HSE06 run on triclinic Ag2SrSiSeS3 [No. 1] finished: electronic permittivity = 5.63, refractive index = 2.37, birefringence = 0.202, reflectance below the gap = 0.166, electronic polarisability = 26.4 Å³ per formula unit
HSE06 run on SrVSi2O6 [C2/c] finished: electronic permittivity = 3.06, refractive index = 1.75, birefringence = 0.041, reflectance below the gap = 0.074, electronic polarisability = 11.5 Å³ per formula unit
r2SCAN run on cubic perovskite HgCsF3 [No. 221] finished: electronic permittivity = 2.95, ionic permittivity = 8.83, refractive index = 1.72, birefringence = 0.000, reflectance below the gap = 0.070, electronic polarisability = 9.08 Å³ per formula unit
r2SCAN run on GaSi3C3N [Pm] finished: electronic permittivity = 6.26, ionic permittivity = 3.90, refractive index = 2.50, birefringence = 0.060, reflectance below the gap = 0.184, electronic polarisability = 12.8 Å³ per formula unit
r2SCAN run on CaAgTeF [P4/nmm] finished: electronic permittivity = 6.09, ionic permittivity = 9.84, refractive index = 2.47, birefringence = 0.270, reflectance below the gap = 0.179, electronic polarisability = 12.5 Å³ per formula unit
HSE06 run on triclinic Ga2ZnTe3Se [No. 1] finished: electronic permittivity = 8.09, refractive index = 2.84, birefringence = 0.087, reflectance below the gap = 0.230, electronic polarisability = 33.5 Å³ per formula unit
r2SCAN run on CdCN2 [R-3m] finished: electronic permittivity = 4.14, ionic permittivity = 6.92, refractive index = 2.03, birefringence = 0.647, reflectance below the gap = 0.116, electronic polarisability = 6.45 Å³ per formula unit
r²SCAN and r²SCAN+rVV10 run on Ba6TeS5 [C2/m] finished: electronic permittivity = 4.62, ionic permittivity = 8.71, refractive index = 2.15, birefringence = 0.002, reflectance below the gap = 0.133, electronic polarisability = 53.7 Å³ per formula unit
r²SCAN+U and HSE06 run on MnTi2O5 [Cmcm] finished: electronic permittivity = 4.81, ionic permittivity = 18.8, refractive index = 2.19, birefringence = 0.114, reflectance below the gap = 0.140, electronic polarisability = 12.7 Å³ per formula unit
HSE06 run on monoclinic barium hafnium oxide (Ba2Hf3O8) [No. 12] finished: electronic permittivity = 3.43, refractive index = 1.85, birefringence = 0.105, reflectance below the gap = 0.089, electronic polarisability = 22.8 Å³ per formula unit
r2SCAN run on monoclinic zinc tantalum oxide (Zn2Ta2O7) [No. 12] (remark: has imaginary modes) finished: electronic permittivity = 3.83, refractive index = 1.96, birefringence = 0.038, reflectance below the gap = 0.105, electronic polarisability = 17.1 Å³ per formula unit, highest polar longitudinal frequency = 1003 cm-1
r2SCAN run on spinel Al2HgSe4 finished: electronic permittivity = 8.70, ionic permittivity = 7.24, refractive index = 2.95, birefringence = 0.000, reflectance below the gap = 0.244, electronic polarisability = 27.7 Å³ per formula unit